First-principles data

compound, symmetry, method, result
CaRh2Si2, I4/mmm, r2SCAN, bulk modulus 131 GPa
Ag11V4O16, P1, r²SCAN+U, density 6.00 g/cm³; energy above competing phases 14 meV/atom; states at Fermi level 0.32 per eV per atom
HfS2, P-3m1, r2SCAN, shear modulus 20 GPa; Young's modulus 49 GPa
Pt4Ga3Ge4, "P6_3mc, hexagonal", LDA, magnetic moment 0.0 μB/atom